Computed values

With r2SCAN+rVV10 shifted to the HSE06 gap, we obtain for Br8Pb3Ra in Pm-3m a refractive index extrapolated to infinite wavelength of 2.14, a high-frequency dielectric constant of 4.57, a n at 589 nm of 2.23, an Abbe's number of 16, an optical absorption edge at 1 μm⁻¹ (direct transitions only) of 3.82 eV and a theoretical blueshift of the absorption onset from the bandgap of 0.25 eV.
With r2SCAN shifted to the HSE06 gap, we obtain for Rb4Hf5O12 in P-3m1 a refractive index extrapolated to infinite wavelength of 1.92, a high-frequency dielectric constant of 3.69, a n at 589 nm of 1.95, a long-wavelength Δn of 0.002, a 589 nm birefringence of 0.002 and an Abbe's number of 44.
With r2SCAN shifted to the HSE06 gap, we obtain for Ba3In2O5Te in P4/mmm a refractive index extrapolated to infinite wavelength of 2.24, a high-frequency dielectric constant of 5.03, a n at 589 nm of 2.41, a long-wavelength Δn of 0.071, a 589 nm birefringence of 0.281 and an optical absorption edge at 1 μm⁻¹ (direct transitions only) of 2.00 eV.
Calculations on Er2O4Sr in Pnma with r2SCAN shifted to the HSE06 gap yield a refractive index extrapolated to infinite wavelength of 1.90, a high-frequency dielectric constant of 3.63, a n at 589 nm of 1.93, a long-wavelength Δn of 0.034, a 589 nm birefringence of 0.036 and an Abbe's number of 47.
With r2SCAN+rVV10 shifted to the HSE06 gap, we obtain for CH2HgN5 in P21/c a refractive index extrapolated to infinite wavelength of 1.91, a high-frequency dielectric constant of 3.65, a n at 589 nm of 1.96, a long-wavelength Δn of 0.396, a 589 nm birefringence of 0.433 and an Abbe's number of 25.
Calculations on C10H7N3O5Zn in Cc with r2SCAN+rVV10 shifted to the HSE06 gap yield a refractive index extrapolated to infinite wavelength of 1.80, a high-frequency dielectric constant of 3.24, a n at 589 nm of 1.84, a long-wavelength Δn of 0.358, a 589 nm birefringence of 0.396 and an Abbe's number of 25.
With r2SCAN shifted to the HSE06 gap, we obtain for RbNp2F11 in Ibam a refractive index extrapolated to infinite wavelength of 1.47, a high-frequency dielectric constant of 2.16, a n at 589 nm of 1.48, a long-wavelength Δn of 0.049, a 589 nm birefringence of 0.049 and an Abbe's number of 44.
With r2SCAN shifted to the HSE06 gap, we obtain for CuNbO3 in Pnma a refractive index extrapolated to infinite wavelength of 3.00, a high-frequency dielectric constant of 9.02, a n at 589 nm of 3.34, a long-wavelength Δn of 0.135, a 589 nm birefringence of 0.735 and an optical absorption edge at 1 μm⁻¹ (direct transitions only) of 1.47 eV.